First-principles data

| Crystal | Symmetry | System | Functional | Substitution energy [eV] |
|---|---|---|---|---|
| cubic Sr3MgP | Pm-3m | As at the P position, 1 out of 8 | r²SCAN+SOC | 0.01 |
| ilmenite-type ZnSnO3 | R-3 | Te substituting for Sn, 1 in 8 | HSE06 | 3.43 |
| Cd5Zn5S8Te2 | P1 | Sb substituting for Cd (site 5 of 5), 1 in 10 | HSE06 | 2.95 |
| C40 CrSi2 | P6222 | vanadium at the Si position, 1 out of 18 | r2SCAN | 1.08 |